DFT results

According to LAK on r²SCAN geometries, an In atom (bonded to 6 O; 3.86 Å from the defect) at an O vacancy (charge +2; the missing O was bonded to 2 In, 1 Ga and 1 Zn; nearest metals Zn at 1.9 Å, Ga at 2.0 Å, In at 2.3 Å, In at 3.1 Å and In at 3.6 Å) in low-density amorphous structure of InGaZnO$_4$ at 5.24 grams per cubic centimetre (remark: such values missed their lab check, which had only other elements; a learned potential made the glass; includes a lasting rearrangement of the glass) has a QCC C_Q for In-115 of -198 MHz.
At the HSE06 on r²SCAN geometries level, an In atom (bonded to 6 O; 3.67 Å from the defect) at interstitial H (charge -1; as H on metal; nearest metals Zn at 1.7 Å, In at 1.9 Å, In at 2.9 Å, Zn at 3.1 Å and In at 3.5 Å) in amorphous 5:1:3 indium-gallium-zinc oxide (remark: such values missed their lab check, which had only other elements; a learned potential made the glass; usually not the lowest form at this charge; includes a lasting rearrangement of the glass) shows a QCC C_Q for In-115 of -123 MHz.
According to r2SCAN, an In atom (bonded to 5 O and 1 H; to 6 O without the defect; 2.07 Å from the defect) at an O vacancy holding one H (charge +1; as H on metal; the missing O was bonded to 2 In and 1 Ga; nearest metals In at 2.1 Å, In at 2.1 Å, Ga at 2.8 Å, Zn at 3.7 Å and Ga at 3.9 Å) in amorphous In-Ga-Zn oxide (In:Ga:Zn = 2:1:1) (remark: such values missed their lab check, which had only other elements; a learned potential made the glass; includes a lasting rearrangement of the glass) has a QCC C_Q for In-115 of 170 MHz and an electric field gradient asymmetry parameter of 0.56.
At the HSE06 on r²SCAN geometries level, an In atom (neighbours O at 2.11, 2.12, 2.17, 2.20, 2.25 and 2.54 Å; nearest metal In at 3.21 Å; 2.58 Å from the defect) at interstitial H (charge +1; as a hydroxyl; nearest metals In at 2.6 Å, In at 2.6 Å, In at 2.6 Å, In at 3.1 Å and In at 3.5 Å) in In$_2$O$_3$ (amorphous) (remark: such values missed their lab check, which had only other elements; a learned potential made the glass) shows a QCC C_Q for In-115 of 228 MHz and an electric field gradient asymmetry parameter of 0.67.
According to r2SCAN, an In atom (with a share of the trapped electrons; neighbours O at 2.13, 2.20, 2.25 and 2.26 Å; nearest metal In at 2.97 Å; 1.69 Å from the defect) at an O vacancy (charge 0; the missing O was bonded to 2 In and 1 Zn; nearest metals In at 1.7 Å, Zn at 1.7 Å, In at 1.8 Å, Zn at 3.4 Å and Zn at 3.5 Å) in amorphous InZnO_x (In/Zn = 1/1) (remark: such values missed their lab check, which had only other elements; a learned potential made the glass) has a QCC C_Q for In-115 of -178 MHz and an electric field gradient asymmetry parameter of 0.39.
At the LAK on r²SCAN geometries level, an In atom (bonded to 5 O; 2.62 Å from the defect) at interstitial H (charge +1; as a hydroxyl; nearest metals Zn at 2.5 Å, In at 2.6 Å, Ga at 2.6 Å, In at 3.3 Å and Ga at 3.4 Å) in amorphous 4:2:3 indium-gallium-zinc oxide (remark: such values missed their lab check, which had only other elements; a learned potential made the glass; includes a lasting rearrangement of the glass) shows a QCC C_Q for In-115 of 211 MHz.
According to HSE06 on r²SCAN geometries, an In atom (neighbours O at 2.12, 2.14, 2.15, 2.19 and 2.21 Å; H at 1.95 Å; nearest metal Ga at 3.09 Å; 1.95 Å from the defect) at an O vacancy holding one H (charge +1; as H on metal; the missing O was bonded to 3 In and 1 Ga; nearest metals In at 2.2 Å, In at 2.3 Å, Zn at 2.8 Å, In at 2.8 Å and Ga at 3.3 Å) in amorphous 4:1:1 indium-gallium-zinc oxide (remark: such values missed their lab check, which had only other elements; a learned potential made the glass) has a QCC C_Q for In-115 of 70 MHz and an electric field gradient asymmetry parameter of 0.58.
According to HSE06 on r²SCAN geometries, an In atom (bonded to 6 O; to 5 O without the defect; 3.05 Å from the defect) at interstitial H (charge -1; as a hydroxyl; nearest metals In at 2.6 Å, In at 2.8 Å, In at 2.9 Å, Ga at 3.0 Å and In at 3.1 Å) in amorphous 2:2:1 indium-gallium-zinc oxide (remark: such values missed their lab check, which had only other elements; a learned potential made the glass; the structure isn't a minimum in HSE06; metals trap two of the electrons, and in HSE06 such forms are almost never as stable as charge +1; includes a lasting rearrangement of the glass) has a QCC C_Q for In-115 of -339 MHz.
According to HSE06 on r²SCAN geometries, an In atom (bonded to 5 O and 1 H; to 6 O without the defect; 1.96 Å from the defect) at an O vacancy holding one H (charge +1; as H on metal; the missing O was bonded to 2 In, 1 Ga and 1 Zn; nearest metals Zn at 1.8 Å, In at 2.0 Å, In at 2.1 Å, Ga at 2.8 Å and Ga at 3.5 Å) in amorphous In-Ga-Zn oxide (In:Ga:Zn = 3:1:2) (remark: such values missed their lab check, which had only other elements; a learned potential made the glass) has a QCC C_Q for In-115 of 215 MHz.
According to r²SCAN with semicore states, an In atom (bonded to 5 O at 2.05 to 2.20 Å) in amorphous InGaO_x (In/Ga = 3/1) (quenched sample no. 3, free of defects) (remark: such values missed their lab check, which had only other elements; a learned potential made the glass) has a QCC C_Q for In-115 of -269 MHz.
At the HSE06 on r²SCAN geometries level, an In atom (bonded to 5 O; 3.06 Å from the defect) at interstitial H (charge +1; as a hydroxyl; nearest metals Ga at 2.3 Å, In at 2.5 Å, Ga at 2.7 Å, Ga at 2.8 Å and In at 3.1 Å) in amorphous InGaO_x (In/Ga = 1/2) (remark: such values missed their lab check, which had only other elements; a learned potential made the glass) shows a QCC C_Q for In-115 of 312 MHz.
At the HSE06 on r²SCAN geometries level, an In atom (bonded to 5 O; 2.52 Å from the defect) at interstitial H (charge -1; as H on metal; nearest metals Ga at 1.5 Å, Ga at 2.5 Å, In at 2.5 Å, Ga at 3.0 Å and Ga at 3.2 Å) in amorphous In-Ga oxide (In:Ga = 1:5) (remark: such values missed their lab check, which had only other elements; a learned potential made the glass; usually not the lowest form at this charge; includes a lasting rearrangement of the glass) shows a QCC C_Q for In-115 of -135 MHz.